Computed values

Y2SiMoO8 in No. 82; DFT (LDA); electron band mass: 2.55 m0
SnSi9 in I-4; DFT (LDA) (remark: doubtful); electron band mass: 0.25 m0
Pb6S5Se in C2/m; DFT-HSE06 (remark: doubtful); electron band mass: 0.17 m0
CsAsS2 in No. 166; DFT-PBEsol; electron band mass: 0.21 m0
Sr3CaS2O2 in Cmmm; DFT-HSE06; electron band mass: 0.42 m0
NbNaOCl4 in No. 5; rVV10; electron band mass: 1.34 m0
Ag2InGaSSe3 in P1; optPBE-vdW (remark: doubtful: the gap is so narrow that the bands may be inverted); electron band mass: 0.05 m0
Al2GaAs2Sb in No. 119; DFT-PBEsol; electron band mass: 0.07 m0
MgRb2I3Cl in No. 71; DFT (LDA); electron band mass: 0.41 m0
SnNi4SiO8 in No. 216; r2SCAN+rVV10; electron band mass: 0.35 m0
Ca4GeSe5 in No. 79; AM05 (remark: doubtful); electron band mass: 0.42 m0
CsInS2 in I4/mcm; TASK; electron band mass: 0.45 m0
MoSc2O6 in No. 121; vdW-DF-cx; electron band mass: 2.36 m0
Mg2CaNP in No. 123; DFT-PBEsol (remark: doubtful: the gap is so narrow that the bands may be inverted); electron band mass: 0.05 m0
Cs2SCl4IBr in No. 107; SOGGA; electron band mass: 0.46 m0
GaAl4As4Bi in I-4m2; DFT-r2SCAN; electron band mass: 0.12 m0